H₅O₈P₂Tl (space group C2/c, #15) / DFT (r2SCAN) / nearest-neighbour bond length d(H–O) 1.00 angstrom / nearest-neighbour bond length d(P–O) 1.51 angstrom / nearest-neighbour bond length d(Tl–O) 2.88 angstrom
Ba₃Mn₂O₉Ru (space group R3m, #160) / r2SCAN+U / nearest-neighbour bond length d(Mn–O) 1.89 angstrom / nearest-neighbour bond length d(Ru–O) 1.99 angstrom / nearest-neighbour bond length d(Ba–O) 2.86 angstrom
tin sesquisulfide (Sn₂S₃) (space group P2₁/m, #11) / r2SCAN+rVV10 / nearest-neighbour bond length d(Sn–S) 2.53 angstrom
MnCr2S4 (space group C2/m) / DFT (r2SCAN) / nearest-neighbour bond length d(Cr–S) 2.38 angstrom / nearest-neighbour bond length d(Mn–S) 2.51 angstrom
BaCuErS₃ (space group Cmcm, #63) / DFT (r2SCAN) / nearest-neighbour bond length d(Cu–S) 2.32 angstrom / nearest-neighbour bond length d(Er–S) 2.68 angstrom / nearest-neighbour bond length d(Ba–S) 3.14 angstrom
Ag₂MgSnTe₄ (space group I4̄2m, #121) / r2SCAN+rVV10 / nearest-neighbour bond length d(Ag–Te) 2.76 angstrom / nearest-neighbour bond length d(Sn–Te) 2.78 angstrom / nearest-neighbour bond length d(Mg–Te) 2.81 angstrom
NiO₆PbSr₃ (space group R3̄c, #167) / r2SCAN+U / nearest-neighbour bond length d(Ni–O) 2.10 angstrom / nearest-neighbour bond length d(Pb–O) 2.23 angstrom / nearest-neighbour bond length d(Sr–O) 2.52 angstrom
Pb3TiO5 (space group P21) / DFT (r2SCAN) / nearest-neighbour bond length d(Ti–O) 1.80 angstrom / nearest-neighbour bond length d(Pb–O) 2.20 angstrom
Al₃LaO₇Sr (space group Cmm2, #35) / DFT (r2SCAN) / nearest-neighbour bond length d(Al–O) 1.73 angstrom / nearest-neighbour bond length d(La–O) 2.38 angstrom / nearest-neighbour bond length d(Sr–O) 2.55 angstrom
AgCrFO₃ (space group C2/m, #12) / r2SCAN+rVV10 / nearest-neighbour bond length d(Cr–O) 1.61 angstrom / nearest-neighbour bond length d(Cr–F) 1.76 angstrom / nearest-neighbour bond length d(Ag–O) 2.20 angstrom
CuH₂O₁₂Se₄Sr₂ (space group P1̄, #2) / DFT (r2SCAN) / nearest-neighbour bond length d(H–O) 0.98 angstrom / nearest-neighbour bond length d(Se–O) 1.66 angstrom / nearest-neighbour bond length d(Cu–O) 1.93 angstrom / nearest-neighbour bond length d(Sr–O) 2.56 angstrom
ZrS (space group P4/nmm) / DFT (r2SCAN) / nearest-neighbour bond length d(Zr–S) 2.62 angstrom